| compound | symmetry | theory | result |
|---|---|---|---|
| monoclinic PtNi$_5$Te$_{12}$ | C2/m, #12 | r2SCAN+rVV10 | resistivity × MFP, worst axis 29.0 ×10⁻¹⁶ Ω m² |
| tetragonal AuVTi$_2$C | P4/mmm, #123 | r2SCAN + spin-orbit coupling | m$_L$(V) with spins along the c direction -0.010 μ_B; V orbital moment for magnetization along the b axis -0.031 μ_B |
| hexagonal AlNb$_3$C$_2$ | P6$_3$/mmc, #194 | r2SCAN | interband imaginary permittivity ε″ at 0.5 eV 40; interband imaginary permittivity ε″ at 0.75 eV 32; interband imaginary permittivity ε″ at 1 eV 30; interband imaginary permittivity ε″ at 1.25 eV 28; interband imaginary permittivity ε″ at 1.5 eV 31; interband imaginary permittivity ε″ at 2 eV 34 |
| BaCoN | Pnma | r2SCAN | magnetization M 0.00 Bohr magnetons per atom |